DFT results

[r²SCAN on HSE06 geometries] elemental silicon, yttrium interstitial (Y_{i}), defect charge +1, total spin 1, approximate point group C3v (remark: the ground state is unsure): total spin population on the Si atoms = 1.69 electrons, total spin population on the Y atoms = 0.30 electrons